{"compound": "a Ge dangling bond (backed by two Si and one Ge) near the interface of SiO2 on relaxed Si0.5Ge0.5(001)", "system": "1.4 Å into the Si0.5Ge0.5 from interface 1", "method": "HSE", "remark": "one site in one model; this method missed its lab check", "isotropic Ge-73 hyperfine coupling constant of the atom with the largest spin density, charge state 0 [MHz]": -144.2}